Simulation summary

At the LAK level, RhBiSe (P213) shows a theoretical widest gap near the Fermi level of 0.563 eV and a theoretical gap between filled and empty levels of 0.563 eV.
According to r2SCAN+D3(BJ), Be on the Te site (BeTe) in InSiTe3 (P-31m) (1/18 substitution) has a theoretical widest gap near the Fermi level of 0.258 eV and a theoretical gap between filled and empty levels of 0.258 eV.
At the DFT (r2SCAN) level, Pb on the Sb site (PbSb) (site 2 of 3) in Ge2BiSb3Te8 (Cm) (1/9 substitution) shows a theoretical widest gap near the Fermi level of 0.217 eV and a theoretical gap between filled and empty levels of 0.000 eV.
At the hybrid DFT (HSE06) level, a neutral vacant Fe site (VFe) in K2FeGeTe4 (I-42m) (supercell size: 32 atoms) (remark: doubtful) shows a theoretical widest gap near the Fermi level of 0.770 eV and a theoretical gap between filled and empty levels of 0.770 eV.
According to HISS, Rh on the In site (RhIn) in delafossite CuInO2 (R-3m) (1/7 substitution) has a theoretical widest gap near the Fermi level of 2.922 eV and a theoretical gap between filled and empty levels of 2.922 eV.
According to hybrid DFT (HSE06), YAlO3 (R-3c) has a theoretical widest gap near the Fermi level of 6.754 eV and a theoretical gap between filled and empty levels of 6.754 eV.
According to DFT (PBEsol), Al on the Zn site (AlZn) (site 2 of 3) in Zn3S2Se (P21) (1/12 substitution) has a theoretical widest gap near the Fermi level of 1.807 eV and a theoretical gap between filled and empty levels of 0.000 eV.
At the revPBE0 level, Zn substituting for Hg (next to 2 Se and 2 Te) in CdHgSeTe (P2) (1 in 6) shows a theoretical widest gap near the Fermi level of 1.513 eV and a theoretical gap between filled and empty levels of 1.513 eV.